Simulation summary

compound & space group & case & method & remark & result \\
\hline
LaGa3Al & I4mm, no. 107 & - & GGA-PBEsol & - & DOS near EF (about ±0.2 eV) 0.376 states/eV per atom; orientationally averaged unscreened plasma frequency 4.910 eV; ωp (basal plane) 5.557 eV; unscreened plasma frequency along c 3.250 eV; (ρλ)_avg over directions 16.15 10⁻¹⁶ Ω m²; ab-plane ρ × λ 13.20 10⁻¹⁶ Ω m² \\
Hf3InN4 & Pm-3m, no. 221 & - & DFT-LDA & - & formation energy per atom -1.56 eV/atom \\
TlPN2 & Fd-3m & - & GAM & - & calculated Eg 1.22 eV \\
AuAlO2 & Pna21, no. 33 & - & OFR2 & - & harmonic average of the effective mass of holes over crystal directions 0.850 m₀ \\
Hf2SiN4 & P-3m1, no. 164 & - & GGA-PBEsol & - & cell volume per atom 13.2 Å³ per atom \\
InAl3As4 & Pmm2 & - & rev-vdW-DF2 & - & calculated Eg 1.04 eV \\
Ta2Pb & I4/mmm & -3.6% biaxial strain in the (110) plane, other dimensions held & r²SCAN & - & DOS near EF (about ±0.2 eV) 0.332 states/eV per atom; Fermi velocity averaged over the Fermi surface 5.628 10⁵ m/s; strain energy 68.77 meV per atom; average in-plane normal stress (+ tensile, − compressive) -17.37 GPa \\
D022 MoNi3 & - & - & GGA-PBEsol & doubtful & unscreened plasma frequency along c 2.498 eV \\
Zn2IBr3 & P-4m2, no. 115 & - & r2SCAN+D3(BJ) & doubtful: it includes the strain energy of another functional's geometry & formation energy per atom -0.49 eV/atom \\
LiAgPbF6 & P312 & - & HSE & - & cell volume per atom 14.8 Å³ per atom \\
In4BP4As & I-4m2, no. 119 & at 1 GPa & GGA-PBEsol & - & cell volume per atom 22.4 Å³ per atom \\
FeNi3B2 & Fmm2, no. 42 & - & optB88-vdW & not the ground state & calculated Eg 0.00 eV \\
MgRuGa & Pmmm, no. 47 & +1.6% biaxial strain in the (100) plane & r²SCAN & - & longest Ru bond length in the first coordination shell 2.909 Å; strain along the (100) plane normal -1.395 % \\
Rb4SeTe & P4/mmm, no. 123 & - & DFT-LDA & - & cell volume per atom 43.3 Å³ per atom \\
CaMg2P2 & P-3m1, no. 164 & - & MACE-MPA-0 (machine-learned potential) & - & wavenumber of the lowest-lying optical phonon at the Brillouin zone centre (negative if imaginary) 151.7 cm^-1 \\
CaYPt2 & P4/mmm & +1.5% uniaxial strain along [001] & PET-OMat-S (machine-learned potential) & - & cell volume per atom 21.7 Å³ per atom \\